Simulation summary

- FePt5 [C2/m], +2% biaxial strain in the (100) plane: DFT-r2SCAN DOS within ~0.2 eV of E_F 0.833 states/eV per atom, spin polarization ratio near the Fermi energy -19.50 %, largest local spin magnetic moment μ_spin 3.443 μB
- Nb [Im-3m], +1.8% shear strain between [110] and [001]: SCAN DOS within ~0.2 eV of E_F 1.489 states/eV per atom, avg. Fermi velocity v_F 5.742 10⁵ m/s
- TiMoCo [P3m1]: MACE-MPA-0 (machine-learned potential) min. optical phonon freq. at Γ (imag. as negative) 22.13 cm⁻¹
- SnPtS3Se [Pm]: evGW0@r²SCAN absorption edge at α = 10 μm⁻¹ 2.416 eV, R at 589 nm 32.43 %, optical constant n at 589 nm 3.646, k at 589 nm 0.007, optical constant n at 193 nm 2.231, k at 193 nm 1.747
- GeSiC [I-4m2], +3% biaxial strain in the (001) plane, other dimensions held: DFT-r2SCAN (remark: doubtful) elastic strain energy 24.10 meV/atom
- Al5P2As2Sb [C2]: DFT-PBEsol E_form -0.41 eV/atom
- elpasolite Cs2NaBiBr6: DFT-PBEsol conduction-band effective mass 0.41 m₀
- CaSn2Bi2 [R-3m], -3% biaxial strain in the (10-10) plane: DFT-r2SCAN unit-cell parameter a 4.580 Å, unit-cell parameter c 26.59 Å, ρ_calc 7.371 g/cc, mean nearest-neighbour distance 3.052 Å, d_min(Bi–first shell) 3.009 Å, maximum distance from Bi to its first-shell neighbors 3.256 Å
- Ni7Al [Fm-3m]: DFT-PBEsol magnetic moment per atom 0.33 μB per atom
- Ne [Fm-3m]: HSE06+D3 (remark: doubtful: two programs disagree under rVV10) mean atomic volume 18.0 Å3/atom
- TiNb2WSe8 [Pmm2]: rVV10 DOS within ~0.4 eV of E_F 0.533 states/eV per atom, spin polarization ratio near the Fermi energy 11.00 %, largest local spin magnetic moment μ_spin 0.428 μB
- Ti4IrZn3 [Pmmm]: DFT (LDA) (remark: doubtful: it includes the strain energy of another functional's geometry) E_form -0.41 eV/atom
- LiH3NBr [P2_1]: DD-RSH-CAM calculated bandgap 7.83 eV
- La2PdAs2 [P63/mmc], at 0.5 GPa: WC DOS within ~0.2 eV of E_F 0.234 states/eV per atom
- LaPt4CuGa2 [C2/m], -0.75% biaxial strain in the (001) plane: SevenNet-l3i5 (machine-learned potential) mean atomic volume 17.5 Å3/atom
- Fe2Si [P-3m1], +1% biaxial strain in the (0001) plane: MS1 (remark: doubtful) calculated bandgap 0.00 eV
- Sr4In2N [I4_1/amd]: DFT-r2SCAN mean atomic volume 30.1 Å3/atom
- Ta2NiPt [Pmm2], at 2 GPa: SOGGA11 DOS within ~0.2 eV of E_F 0.997 states/eV per atom, avg. Fermi velocity v_F 3.107 10⁵ m/s
- HfCr3C2N2 [C2/m]: DFT-HSE06 mean atomic volume 9.1 Å3/atom
- SnPb2Si13 [P-42m], +1.2% biaxial strain in the (001) plane: DFT-r2SCAN calculated bandgap 0.00 eV
- Sb2O2Se [Immm]: DFT-r2SCAN mean atomic volume 20.7 Å3/atom
- CrIr3 [P6_3/mmc], +2.25% uniaxial strain along [0001]: DFT (LDA) (remark: doubtful) mean atomic volume 13.3 Å3/atom
- SrIr2P2 [I4/mmm], +3% uniaxial strain along [110]: PET-MAD-S 1.6 (machine-learned potential) mean atomic volume 19.3 Å3/atom
- Cr4AgZnSe8 [F-43m]: DFT-PBEsol single-crystal elastic constant C44 22.83 GPa, largest local spin magnetic moment μ_spin 2.809 μB, ν (Hill average) 0.379, polycrystalline longitudinal elastic wave velocity v_l 4.283 km s⁻¹, shear sound speed (polycrystalline) 1.891 km s⁻¹, Debye temperature (elastic) 232.5 K